In5CoDy (space group P4/mmm, No. 123), (112) surface, outermost layer 2 In, subsurface DyCoIn by r2SCAN => direction-averaged surface stress (tensile positive) 2.1 N/m